Computed values

- monoclinic Te$_{4}$Sb$_{3}$AsCl$_{4}$ [Cm]: r²SCAN+D3(BJ) formation energy -0.5 eV per atom
- monoclinic H$_{2}$CdO$_{2}$ [Cm]: r2SCAN ε$_{s}$ 7
- tetragonal YLa$_{2}$Mg [P4/mmm]: HSE06 density of states N(E) averaged over approximately E$_{F}$ ± 0.2 eV 1.224 states/eV per atom, average Fermi velocity 3.049 10⁵ m/s
- orthorhombic MgSiSb$_{2}$ [Pna2$_{1}$]: HSE06 calculated direct gap E$_{g}$,dir 1.573 eV
- monoclinic Cd$_{2}$MgBeTe$_{3}$Se [Cm]: PBEsol polycrystalline longitudinal sound velocity 3.670 km s⁻¹, shear sound speed (polycrystalline) 1.849 km s⁻¹, Debye temperature from elastic constants 201.2 K
- tetragonal MnKSe$_{2}$ [I-4m2]: r2SCAN frequency of the lowest Γ-point optical mode (negative values denote imaginary frequencies) 75.08 1/cm
- hexagonal PtCaAs [P-6m2], constrained to the LaPtAs lattice: WC calculated bandgap energy 0.0 eV [experimental value: unstrained PtCaAs (I41md): band gap 0 eV (a metal, no gap)]
- BaRh3Al2 [P6/mmm]: r2SCAN formation energy -0.7 eV per atom
- Rh2CdCu3 [Cmmm]: r2SCAN frequency of the lowest Γ-point optical mode (negative values denote imaginary frequencies) 108.1 1/cm
- Li2InGaSe4 [I-4], +1% uniaxial strain along [001]: PBEsol (remark: without LO-TO splitting) top zone-centre optical mode 359 1/cm
- trigonal InMgTlCl$_{6}$ [P312]: LDA formation energy -1.5 eV per atom
- Ga4P3As [Pmm2]: GFN1-xTB (tight binding) V/N 23 A^3/atom
- orthorhombic CdMg$_{3}$O$_{4}$ [Cmmm]: PBEsol formation energy -2.3 eV per atom
- tetragonal Au$_{2}$YBa [P4/mmm], constrained to the BaCaAu$_{2}$ lattice: HSE06 (remark: doubtful) density of states N(E) averaged over approximately E$_{F}$ ± 0.2 eV 0.747 states/eV per atom, average Fermi velocity 5.028 10⁵ m/s
- Zr2MoWGe4Si4 [C222]: PBEsol B$_{0}$ 151 GPa
- KGaAsH [P3m1]: PBEsol formation energy -0.4 eV per atom
- MgZn5Se6 [P3m1]: MACE-MPA-0+D3(BJ) (machine-learned potential) V/N 23 A^3/atom
- tetragonal Ta$_{2}$TiSi$_{2}$ [P4/mbm]: PBEsol (remark: without LO-TO splitting) top zone-centre optical mode 497 1/cm
- RbHg2InSe4 [I222]: PBEsol frequency of the lowest Γ-point optical mode (negative values denote imaginary frequencies) 29.27 1/cm, ε$_{∞}$ (isotropic average) 6.642, directionally averaged long-wavelength refractive index 2.577
- tetragonal CuAuBa$_{2}$ [P4/mmm]: PET-MAD-S 1.6 (machine-learned potential) arithmetic mean of the Voigt and Reuss shear moduli 17.89 GPa, Young's modulus E in the Hill approximation 44.27 GPa, c$_{11}$ 51.49 GPa, c$_{12}$ 15.76 GPa, c$_{13}$ 16.25 GPa, c$_{33}$ 52.99 GPa
- cubic GaPt$_{2}$Mn [Fm-3m]: HSE06 formation energy -0.8 eV per atom
- trigonal Pd$_{2}$TiO$_{6}$ [P-31m], constrained to the ZrPd$_{2}$O$_{6}$ lattice: r2SCAN (remark: doubtful: two programs disagree under PBEsol) frequency of the lowest Γ-point optical mode (negative values denote imaginary frequencies) -182.9 1/cm
- rhombohedral ZnSnSe$_{2}$ [R3m]: rev-vdW-DF2 calculated direct gap E$_{g}$,dir 0.673 eV
- trigonal ScGa$_{4}$YN$_{6}$ [P3m1]: PBEsol formation energy -0.8 eV per atom
- ScZrCo4 [F-43m]: PBEsol V/N 13 A^3/atom
- orthorhombic PH$_{2}$F$_{3}$ [Cmcm], under 1 GPa pressure: HSE06+D3 calculated bandgap energy 8.5 eV
- trigonal InScN$_{2}$ [P3m1]: LDA V/N 14 A^3/atom
- HfTiAuCu [P4mm]: PBEsol B$_{0}$ 152 GPa
- rhombohedral Hg$_{2}$Pb$_{2}$S$_{3}$Se [R-3m]: PET-OMAD-S (machine-learned potential) V/N 23 A^3/atom
- tetragonal LiIr$_{2}$Zr [P4/mmm], constrained to the ZrIr$_{2}$Zn lattice: LAK density of states N(E) averaged over approximately E$_{F}$ ± 0.2 eV 0.606 states/eV per atom
- rhombohedral Cd$_{4}$MgS$_{2}$Te$_{3}$ [R3m]: PBEsol B$_{0}$ 45 GPa
- In3Sn2GeSb3 [R3]: revTPSS (remark: doubtful: it includes the strain energy of another functional's geometry) ΔH$_{mix}$ relative to InSnSb (P3m1) and InGeSb (P3m1) 6.766 meV/atom